Computed values

## GaN, layered hexagonal, buckling suppressed by constraint, cation-site dopants Ca (12.5%) and Hf (12.5%), stress-free, one quasi-random Ga36Ca6Hf6N48 cell
HSE06 on r²SCAN+rVV10 geometries results
remark: this method missed its lab check
theoretical band gap (counting any defect levels): 2.28 eV

## antipolar o-ZrO2 (Pbca) with 3.12% of cation sites occupied by Sc and 3.12% by Nb, stress-free, one quasi-random Zr30ScNbO64 cell
HSE06 on r²SCAN+rVV10 geometries results
remark: not checked against measurements
theoretical band gap (counting any defect levels): 4.71 eV

## ZrO2 (polar orthorhombic Pca2₁) doped with La on 6.25% of the cation sublattice and charge-balanced by vacancies on 1.56% of O sites, (111) film at -1% biaxial strain, one quasi-random Zr30La2O63 cell
DFT (LDA) results
remark: not checked against measurements
theoretical band gap (counting any defect levels): 3.37 eV

## Hf0.5Zr0.5O2 (polar orthorhombic, Pca2_1) co-doped with Gd on 12.5% and Ge on 6.25% of cation sites, with charge-compensating vacancies on 3.12% of the O sublattice, stress-free, one quasi-random Hf13Zr13Gd4Ge2O62 cell
DFT-PBEsol results
remark: not checked against measurements; 4f levels left out
theoretical band gap (counting any defect levels): 3.43 eV

## GaN (wurtzite), Zn content 33.3% and Ta content 16.7% of cation sites, stress-free, one quasi-random Ga24Zn16Ta8N48 cell
HSE06 on r²SCAN+rVV10 geometries results
remark: this method missed its lab check
theoretical band gap (counting any defect levels): 2.07 eV

## orthorhombic antipolar Hf0.5Zr0.5O2 (space group No. 61, Pbca) containing silicon on 6.25% of its cation sites, clamped to the polar phase's (111) plane at -3% biaxial strain, in its own lowest orientation, one quasi-random Hf15Zr15Si2O64 cell
HSE06 on r²SCAN+rVV10 geometries results
remark: not checked against measurements
theoretical band gap (counting any defect levels): 5.32 eV

## van der Waals stack of 4 WS2 monolayers in the sequence AbA–BaB–AbA–BaB, sites lettered from the bottom, anions in capitals
HSE06 on r²SCAN+rVV10 geometries results
remark: not checked against measurements
theoretical band gap: 1.74 eV

## monoclinic (P21/c) ZrO2 with Dy on 12.5% of the cation sites and compensating vacancies on 3.12% of the O sites, stress-free, one quasi-random Zr28Dy4O62 cell
hybrid DFT (HSE06) results
remark: not checked against measurements; 4f levels left out
theoretical band gap (counting any defect levels): 5.15 eV

## polar orthorhombic (Pca21) Hf0.5Zr0.5O2 with V on 12.5% of the cation sites and compensating vacancies on 3.12% of the cation sites, stress-free, one quasi-random Zr14Hf13V4O64 cell, uniform polarization reversal with the polar and spacer layers swapping roles
HSE06 on r²SCAN+rVV10 geometries results
theoretical band gap (at the transition state): 3.13 eV

## vacancy-compensated Cd-doped Hf0.5Zr0.5O2 in the antipolar Pbca structure, 9.38% Cd on cation sites, 4.69% V_O on O sites, stress-free, one quasi-random Zr15Hf14Cd3O61 cell
DFT-PBEsol results
remark: not checked against measurements
theoretical band gap (counting any defect levels): 3.13 eV

## rutile-type TiO2 with 2 substitutional La on the Ti sublattice and 2 interstitial H per 8-formula-unit cell, lowest arrangement found, stress-free, space group P-1
DFT (LDA) results
remark: not checked against measurements; the rutile cell is probably only metastable; the rutile cell is partly reconstructed
theoretical band gap: 2.78 eV

## antipolar ZrO2 (orthorhombic, Pbca, No. 61) with site occupancies of 6.25% Ga (cation) and 3.12% F (anion), stress-free, one quasi-random Zr30Ga2O62F2 cell
HSE06 on r²SCAN+rVV10 geometries results
remark: not checked against measurements
theoretical band gap (counting any defect levels): 5.29 eV

## ZrO2 (polar orthorhombic Pca2₁) doped with Al on 6.25% of the cation sublattice and charge-balanced by vacancies on 1.56% of O sites, stress-free, one quasi-random Zr30Al2O63 cell
r²SCAN+rVV10 results
remark: not checked against measurements
theoretical band gap (counting any defect levels): 4.04 eV

## Al-doped rutile TiO2 with 2 Al replacing Ti and 1 O vacancy per 16 formula units, lowest arrangement found, (001) film at +1% biaxial strain, space group Cm
DD-PBE0 on r²SCAN+rVV10 geometries results
remark: not checked against measurements; the rutile cell can't hold a distortion that may lower it
theoretical band gap: 3.32 eV

## SnS-type monolayer SnS, at +2% strain along the zigzag axis with the other axis held, relaxed from a polar start
PBEsol with spin-orbit coupling results
remark: not checked against measurements; another form is lower than the polar one
theoretical band gap: 1.16 eV

## wurtzite BN, 180° domain wall, (11-20) wall plane, the armchair inversion boundary, at -2% biaxial strain across the polar axis
HSE06 on r²SCAN+rVV10 geometries results
remark: not checked against measurements; small changes of the gap are unreliable
theoretical band gap (of a single domain, on the supercell's k-mesh): 6.32 eV
theoretical band gap (with the walls, on the supercell's k-mesh): 6.31 eV
VBM energy measured from the VBM of a single domain: -0.03 eV
CBM shift with respect to the single domain: -0.04 eV

## tetragonal (P42/nmc) ZrO2:Ba with Ba at a cation-site fraction of 3.12% and compensating V_O at an O-site fraction of 1.56%, clamped to the polar phase's (001) plane at +1% biaxial strain, in its own lowest orientation, one quasi-random Zr31BaO63 cell
HSE06 on r²SCAN+rVV10 geometries results
remark: not checked against measurements; the tetragonal cell is distorted, and is tetragonal only on average
theoretical band gap (counting any defect levels): 5.56 eV

## antipolar orthorhombic (Pbca) Hf0.5Zr0.5O2 with Y on 18.8% of the cation sites and compensating vacancies on 4.69% of the O sites, stress-free, one quasi-random Hf13Zr13Y6O61 cell
DFT (r2SCAN) results
remark: not checked against measurements; the antipolar phase is strongly distorted; a more distorted form of the stress-free antipolar phase is lower
theoretical band gap (counting any defect levels): 4.26 eV

## Pca2₁ Hf0.5Zr0.5O2, clamped to the polar phase's (111) plane at -3% biaxial strain, in its own lowest orientation, one quasi-random Hf16Zr16O64 cell
r²SCAN+rVV10 results
remark: not checked against measurements
theoretical band gap: 4.59 eV

## antipolar o-ZrO2 (Pbca) with 3.12% of cation sites occupied by Ca and 3.12% by Mo, stress-free, one quasi-random Zr30CaMoO64 cell
HSE06 on r²SCAN+rVV10 geometries results
remark: not checked against measurements
theoretical band gap (counting any defect levels): 3.20 eV

## perovskite superlattice with SrTiO3 and BaTiO3 layered parallel to the (110) plane, 1 and 1 cation planes in turn, stress-free, space group Pm
DD-PBE0 on r²SCAN+rVV10 geometries results
remark: not checked against measurements
theoretical band gap: 3.52 eV

## m-phase HfO2 (P21/c) with a tin content of 12.5% of all cations, stress-free, one quasi-random Hf28Sn4O64 cell
HSE06 on r²SCAN+rVV10 geometries results
remark: not checked against measurements
theoretical band gap (counting any defect levels): 5.25 eV

## polar orthorhombic (Pca2_1) ZrO2, Si on 3.12% of cation sites, uncompensated O vacancies on 1.56% of O sites, stress-free, one quasi-random Zr31SiO63 cell, uniform polarization reversal through the tetragonal structure
HSE06 on r²SCAN+rVV10 geometries results
theoretical band gap (at the transition state): 2.14 eV

## superlattice built from repeated rutile TiO2/GeO2 (100) bilayers, 1 and 1 cation planes in turn, stress-free, space group Cmmm
r²SCAN+rVV10 results
remark: not checked against measurements
theoretical band gap: 1.70 eV